{"compound": "rubidium thallium bromide RbTl2Br3", "space_group": "Immm", "method": "r²SCAN shifted to the HSE06 gap with spin–orbit coupling", "refractive index at 589 nm (along a)": 2.11, "refractive index at 589 nm (along b)": 2.15, "refractive index at 589 nm (along c)": 2.10}
{"compound": "C18H24N2O10S2", "space_group": "P-1", "method": "r²SCAN+rVV10 shifted to the HSE06 gap", "refractive index at 589 nm (at 21° from b)": 1.58, "refractive index at 589 nm (at 36° from a)": 1.82, "refractive index at 589 nm (at 29° from c)": 1.97}
{"compound": "CsNpBr6", "space_group": "C2/c", "method": "r²SCAN+rVV10 shifted to the HSE06 gap", "refractive index at 589 nm (along b)": 2.28, "refractive index at 589 nm (at 45° from a)": 2.31, "refractive index at 589 nm (at 31° from c)": 2.35}
{"compound": "Al2AsSe4", "space_group": "P4/nnc", "method": "r²SCAN+rVV10 shifted to the HSE06 gap", "refractive index at 589 nm (across c)": 3.58, "refractive index at 589 nm (along c)": 2.77}
{"compound": "lithium protactinium selenide Li2PaSe3", "space_group": "Immm", "method": "r²SCAN+rVV10 shifted to the HSE06 gap", "refractive index at 589 nm (along a)": 2.69, "refractive index at 589 nm (along b)": 2.60, "refractive index at 589 nm (along c)": 2.55}
{"compound": "C12H17N3O2S", "space_group": "Pc", "method": "r²SCAN+rVV10 shifted to the HSE06 gap", "refractive index at 589 nm (at 28° from c)": 1.74, "refractive index at 589 nm (at 41° from a)": 1.80, "refractive index at 589 nm (along b)": 1.81}
{"compound": "C6H4O2NBr", "space_group": "P-1", "method": "r²SCAN+rVV10 shifted to the HSE06 gap", "refractive index at 589 nm (at 21° from b)": 1.55, "refractive index at 589 nm (at 42° from a)": 2.00, "refractive index at 589 nm (at 38° from c)": 2.34}
{"compound": "sodium copper bromide Na2CuBr4", "space_group": "C2/m", "method": "r²SCAN+rVV10 shifted to the HSE06 gap", "refractive index at 589 nm (at 41° from c)": 1.75, "refractive index at 589 nm (along b)": 2.05, "refractive index at 589 nm (at 42° from a)": 2.07}
{"compound": "K2MnI2Cl2", "space_group": "C2/m", "method": "r²SCAN+U+rVV10 shifted to the HSE06 gap", "refractive index at 589 nm (at 19° from a)": 1.81, "refractive index at 589 nm (at 12° from c)": 1.87, "refractive index at 589 nm (along b)": 1.88}
{"compound": "RbK2AmV2O8", "space_group": "P-3m1", "method": "r²SCAN shifted to the HSE06 gap", "refractive index at 589 nm (across c)": 1.88, "refractive index at 589 nm (along c)": 1.87}
{"compound": "Cr2Ti3Sb(PO4)6", "space_group": "P1", "method": "r²SCAN+U shifted to the HSE06 gap", "refractive index at 589 nm (at 58° from c)": 1.85, "refractive index at 589 nm (at 16° from a)": 1.87, "refractive index at 589 nm (at 25° from b)": 2.04}
{"compound": "CsNaPtH6", "space_group": "P312", "method": "r²SCAN shifted to the HSE06 gap", "refractive index at 589 nm (across c)": 1.76, "refractive index at 589 nm (along c)": 1.79}